DFT results

GaN(0001) with every outermost Ga singly capped (NH2:NH3 = 3:1), following NH2 → Br ligand exchange at 8.6 nm⁻², surface unit cell of 1.05 nm² by r²SCAN+rVV10 (remark: a rebuilt layer, which a real surface needn't reach; from a provisional projection; the polar slab has an unscreened field) → average Ga-N back-bond ICOHP before surface modification (bonds that stay intact, surface Ga that receives 1 added Br) -5.76 eV, post-modification mean ICOHP of surviving back bonds to N at surface Ga bonded to 1 added Br -5.63 eV